Simulation summary

In4GeS3 (space group I4/mmm), (100) surface, 8.4 Å film
functional: PBEsol
E_surf: 0.4 J/m²

Hf4TaSe10 (space group P-3m1), neutral F interstitial, 45-atom cell, from the pure elements
functional: r2SCAN+D3(BJ)
ΔE_f: -1.6 eV

Ga4NP2As (space group Pm), neutral As-on-P antisite (site 2 of 2), 32-atom cell
functional: r2SCAN
average outward displacement of the defect's nearest neighbors: 0.058 Å
largest displacement of a host atom: 0.062 Å

In2Al3PAs4 (space group R3m)
functional: vdW-DF3-opt1
calculated largest energy gap near the Fermi level: 0.479 eV
calculated ε(lowest unoccupied) − ε(highest occupied): 0.479 eV